MgRh2Ni (space group #119) / r2SCAN+rVV10 (remark: doubtful: the average over energy may be far from the value at the Fermi level itself, and can even change the other way) / density of states N(E) averaged over approximately EF ± 0.4 eV 0.975 states/eV per atom
Hg2Mo2O7 (space group #13), Hg-site Zn, on 1 of 8 sublattice sites / PBEsol / theoretical largest Eg near the Fermi energy 1.915 eV / theoretical highest occupied to lowest unoccupied eigenvalue gap 1.915 eV
ZrTi2Nb6(001) slab (space group #12), t_film = 14.0 Å / EV93 / density of states N(E) averaged over approximately EF ± 0.2 eV 1.600 states/eV per atom
Pb2SSe(110) slab (space group #141), t_film = 8.5 Å / EV93 / electron affinity 2.75 eV
MgZn2HgSeTe3 (space group Pm) / LDA / effective mass of electrons 0.07 m_e
Y2PtAs2(11-20) slab (space group #186), t_film = 8.5 Å / r²SCAN (remark: doubtful) / theoretical minimum direct band gap 0.417 eV
Cd2STe(100) slab (space group #31), t_film = 8.7 Å / BLYP+D3 / theoretical minimum direct band gap 1.675 eV
MgNb2S4 (space group #58), neutral Nb on the Mg site, 28-atom supercell / TASK (remark: doubtful: a missing or small moment may come from starting with too little spin, or none) / total magnetization of the cell 1 Bohr magnetons / highest spin moment of any atom 0.766 Bohr magnetons